Computed values

Q: What does DFT-HSE06 give for Cr₃Pt₂Au₃ (Cmmm) (remark: not the ground state)?
A: The average DOS within approximately ±0.4 eV of the Fermi level is 0.388 states/eV per atom, the near-EF spin polarization is 49.94 %, the maximum spin magnetic moment on a single atom is 3.972 Bohr magnetons and the excess enthalpy over a mechanical mixture of Cmmm Cr₃Pt₅ and Cmmm Cr₃Au₅ is 23.24 meV/atom.

Q: What does vdW-DF3-opt1 give for RbKAuBr4 (Pmmm)?
A: The average DOS within approximately ±0.4 eV of the Fermi level is 0.282 states/eV per atom and the excess enthalpy over a mechanical mixture of P4/mmm K₂AuBr₄ and P4/mmm Rb₂AuBr₄ is 0.751 meV/atom.

Q: What does DFT-PBEsol give for Mo substituting for Nb in NbAsTe (C2/m) (1 in 10)?
A: The average DOS within approximately ±0.4 eV of the Fermi level is 0.681 states/eV per atom.

Task: estimate the DFT-r2SCAN result for a neutral vacancy on the Ni sublattice in TaNiSi (P-62m) (27-atom cell).
Answer: average DOS within approximately ±0.4 eV of the Fermi level 0.575 states/eV per atom

Q: What does DFT-HSE06 give for Li substituting for Ag in SrAgZn₂In (C2) (1 in 5)?
A: The average DOS within approximately ±0.4 eV of the Fermi level is 0.441 states/eV per atom.

Q: What does DFT-r2SCAN give for a neutral vacancy on the Ti sublattice in Ti₂C (Fd-3m) (24-atom cell)?
A: The average DOS within approximately ±0.4 eV of the Fermi level is 0.647 states/eV per atom.

Q: What does optPBE-vdW give for a neutral Ga-on-Sb antisite in Ba6GaSb2 (P31m) (27-atom cell)?
A: The average DOS within approximately ±0.4 eV of the Fermi level is 0.870 states/eV per atom.

Task: estimate the r²SCAN-L result for Mg3Zr2Ga3 (Pmmm).
Answer: average DOS within approximately ±0.4 eV of the Fermi level 0.349 states/eV per atom

Q: What does DFT (LDA) give for Ir substituting for Co (site 1 of 4) in Fe₆Co₄PtNi (P4mm) (25% Ir)?
A: The average DOS within approximately ±0.4 eV of the Fermi level is 1.165 states/eV per atom, the near-EF spin polarization is -57.52 %, the total spin moment ms of the cell is 24.08 Bohr magnetons and the maximum spin magnetic moment on a single atom is 2.978 Bohr magnetons.

Q: What does DFT-r2SCAN give for a neutral Ge interstitial in HfNiGe₂ (P4/nmm) (32-atom cell)?
A: The average DOS within approximately ±0.4 eV of the Fermi level is 0.546 states/eV per atom.

Task: estimate the DFT (LDA) result for UPtGa (P-62m).
Answer: average DOS within approximately ±0.4 eV of the Fermi level 1.874 states/eV per atom, near-EF spin polarization 63.39 % and maximum spin magnetic moment on a single atom 1.671 Bohr magnetons

Task: estimate the AM05 result for Te substituting for B in AlB2-type NbB₂ (P6/mmm) (1 in 16).
Answer: average DOS within approximately ±0.4 eV of the Fermi level 0.405 states/eV per atom

Q: What does DFT-HSE06 give for a neutral vacancy on the Pt sublattice in SrPtIn₄ (P2₁/m) (24-atom cell)?
A: The average DOS within approximately ±0.4 eV of the Fermi level is 0.346 states/eV per atom.

Q: What does DFT-HSE06 give for Si substituting for Ge (site 1 of 2) in La₈Ge₅Sn (I-4) (1 in 10)?
A: The average DOS within approximately ±0.4 eV of the Fermi level is 0.316 states/eV per atom.

Q: What does MS-B86bl give for Heusler FeCo₂Ge (Fm-3m)?
A: The average DOS within approximately ±0.4 eV of the Fermi level is 0.559 states/eV per atom, the near-EF spin polarization is -43.31 % and the maximum spin magnetic moment on a single atom is 3.039 Bohr magnetons.

Task: estimate the DFT-r2SCAN result for a neutral Ni vacancy in PdNi2Si2 (P4/mbm) (30-atom cell).
Answer: average DOS within approximately ±0.4 eV of the Fermi level 0.181 states/eV per atom

Q: What does DFT-PBEsol give for Pt substituting for Ir in FeIr₂Zn (P4/mmm) (1 in 16)?
A: The average DOS within approximately ±0.4 eV of the Fermi level is 0.880 states/eV per atom, the total spin moment ms of the cell is 0.000 Bohr magnetons and the maximum spin magnetic moment on a single atom is 2.343 Bohr magnetons.

Task: estimate the DFT-r2SCAN result for a neutral Ta interstitial in NaBa₂Ta₃O₉ (P-3m1) (30-atom cell).
Answer: average DOS within approximately ±0.4 eV of the Fermi level 0.223 states/eV per atom

Task: estimate the r²SCAN+rVV10 result for a neutral vacancy on the Ni sublattice (next to 4 Al and 8 Pt) in Pt₄Ni₃Al₂ (C2/m) (36-atom cell).
Answer: average DOS within approximately ±0.4 eV of the Fermi level 0.678 states/eV per atom, near-EF spin polarization -36.78 %, total spin moment ms of the cell 6.695 Bohr magnetons and maximum spin magnetic moment on a single atom 0.783 Bohr magnetons

Task: estimate the DFT-PBEsol result for Hf substituting for Sc (site 2 of 5) in Mg₃Sc₁₂Zr (P4/mmm) (1 in 24).
Answer: average DOS within approximately ±0.4 eV of the Fermi level 1.588 states/eV per atom

Q: What does DFT-HSE06 give for a neutral vacancy on the O sublattice (site 1 of 2) in FeSb₂O₆ (P4₂/mnm) (36-atom cell) (remark: doubtful: the run may have ended in a false, metastable or unconverged electronic or spin state)?
A: The average DOS within approximately ±0.4 eV of the Fermi level is 0.116 states/eV per atom, the near-EF spin polarization is -60.60 %, the total spin moment ms of the cell is 17.18 Bohr magnetons and the maximum spin magnetic moment on a single atom is 3.916 Bohr magnetons.

Q: What does DFT-PBEsol give for a neutral Si vacancy (site 4 of 6) in Ge3Si6C (Imm2) (50-atom cell) (remark: doubtful: the average over energy may be far from the value at the Fermi level itself, and can even change the other way)?
A: The average DOS within approximately ±0.4 eV of the Fermi level is 0.119 states/eV per atom.

Q: What does HSE03 give for PtCu₅ (Cm)?
A: The average DOS within approximately ±0.4 eV of the Fermi level is 0.280 states/eV per atom.

Task: estimate the DFT-HSE06 result for Cd substituting for Cu in Cu₂GeTe₃ (Imm2) (25% Cd).
Answer: average DOS within approximately ±0.4 eV of the Fermi level 0.112 states/eV per atom